Calculated properties

When Au on Si's site in β-Si3N4 in P63/m (charge -2, spin 1/2, about C1 symmetry, nucleus: N with 2 Si at 1.65 Å and 1 Au at 2.06 Å, 2.06 Å from the atom with the most spin) is calculated with HSE06, the principal component of A(¹⁴N) with the smallest absolute value is 1.27 MHz, the ¹⁴N HFC principal value A_ii (second largest in magnitude) is 1.63 MHz, the A(¹⁴N) principal value (largest in magnitude) is 12.0 MHz and the part of the ¹⁴N hyperfine constant a_iso due to core-electron spin polarization is -3.02 MHz.